DFT results

- CH3O adlayer on the Al-terminated Al3Ta(110) surface, supercell area of 1.4 nm²: rev-vdW-DF2 (remark: the surface itself rearranges; may be far too high, as forms that rebuild the surface were set aside) surface work function at 11.5 adsorbates/nm² 2.52 eV, Bader net charge per adsorbed species (mean) at 11.5/nm² -0.91 e, surface work function at 12.9 adsorbates/nm² 2.37 eV, Bader net charge per adsorbed species (mean) at 12.9/nm² -0.90 e